| formula | space group | case | theory | remark | result |
|---|---|---|---|---|---|
| NaEu<sub>2</sub>S<sub>3</sub> | Immm | - | r2SCAN | - | depth of absorption at 30.4 nm by TDDFT 29.5 nm; depth of absorption at 58.4 nm by TDDFT 20.7 nm; reflectance at 30.4 nm by TDDFT 0.58 %; reflectance at 58.4 nm by TDDFT 2.1 % |
| AgMg<sub>2</sub>GaSe<sub>4</sub> | I-42m | temperature: 300, mass of: Se, mass: 32.1 | Boltzmann equation in r2SCAN, with Se's mass set to 32.1 | - | mean lattice thermal conductivity at 300 K by the Boltzmann equation in r2SCAN, with one element's mass changed 2.99 W/(m K); lattice thermal conductivity in its best direction at 300 K by the Boltzmann equation in r2SCAN, with one element's mass changed 3.13 W/(m K); lattice thermal conductivity in its worst direction at 300 K by the Boltzmann equation in r2SCAN, with one element's mass changed 2.70 W/(m K); ratio of the best direction's lattice thermal conductivity to the worst's at 300 K by the Boltzmann equation in r2SCAN, with one element's mass changed 1.16; mean lattice thermal conductivity with one isotope of each element at 300 K by the Boltzmann equation in r2SCAN, with one element's mass changed 3.03 W/(m K); mean width of the phonons, as a share of their frequency, at 300 K by the Boltzmann equation in r2SCAN, with one element's mass changed 2.16 % |
| Mg2InTaO6 | R3 | (0001) surface | r2SCAN | may be polar | surface energy 1.38 J/m2 |
| Ti4SiC2 | Cmcm | - | r2SCAN | - | resistivity at 300 K of a square wire 8 nm wide in r2SCAN, with any correction for spin-orbit coupling 26.3 μΩ cm; Drude lifetime of the electrons at 300 K in r2SCAN, with any correction for spin-orbit coupling 14.8 fs; phonon-limited resistivity at 77 K by Ziman's formula in r2SCAN, with any correction for spin-orbit coupling 2.13 μΩ cm; plasma energy in r2SCAN 3.29 eV; rise of the phonon-limited resistivity with temperature at 300 K in r2SCAN, with any correction for spin-orbit coupling 0.451 % per K; ratio of the highest to the lowest resistivity by direction in r2SCAN, with any correction for spin-orbit coupling 2.41 |
| NbW<sub>3</sub> | Fm-3m | - | r2SCAN | - | density 16.40 g/cm³; energy above competing phases -7 meV/atom; cohesive energy 7.65 eV/atom; states at Fermi level 0.42 per eV per atom |
| Cd<sub>4</sub>BeTe<sub>5</sub> | I-4 | - | a model fitted to full electron-phonon transport (PBEsol, on bands fitted to HSE06's, with spin-orbit coupling) | - | best power factor with holes, as a mean over directions, by a model fitted to full matrix elements 13 μW/(cm K²) |
| LaRhPdGe<sub>2</sub> | P4/nmm | - | linear response in r2SCAN | - | electron-phonon coupling λ 0.79 |
| (001)-oriented MgZnPtO<sub>4</sub> surface | P4<sub>1</sub>22 | - | r2SCAN | - | surface energy 1.66 J/m2 |